Calculated properties

| formula | system | theory | remark | Ga-As distance at the transition state (a bond that the reaction breaks, shortest of 3) [Å] | Ga-As distance at the transition state (a bond that the reaction breaks, longest of 3) [Å] |
|---|---|---|---|---|---|
| clean GaAs(110) | etch step (*As)2(*AsF)GaF → the surface without it + GaF(g) (GaF leaving; once the site has reacted with 1 F2), in-plane cell area of 1.35 nm² | r²SCAN+rVV10 | a structure isn't fully relaxed; it's only for a move to another site; the saddle may be that of another motion | 2.97 | 5.33 |